Calculated properties

α-cristobalite SiO2(101) with a single-silanol density of 4.9 nm⁻², band of the skeletal bend at C bonded to three C and O (mixed with the skeletal bend at Hf bonded to two Cl and three O; rock of CH3 bonded to C; one mode per cell) at the reacting site after the step O-HfCl3* + tBuOH → O-HfCl2(OtBu)* + HCl (earlier: HfCl4 binds at O-H and loses Cl as HCl), cell covering 1.6 square nanometres by rev-vdW-DF2 (remark: not checked against measurements; the product may have lower forms) → out-of-plane IR intensity per cell 0.9 km/mol
otherwise H-terminated Si(110), band of the Si-H stretch of SiH bonded to Ge and two Si (one mode per cell) beside the reacting site before the step SiH2Cl2(g) → SiH2Cl* + Cl* (at two bonded surface atoms (bare Ge and bare Ge)), cell covering 1.3 square nanometres by r²SCAN+rVV10 (remark: not checked against measurements) → out-of-plane IR intensity per cell 5.1 km/mol